r2SCAN predicts that La on Al's site in zinc-blende AlAs in F-43m (neutral) has a La off-site displacement Δr of 0.00 Å.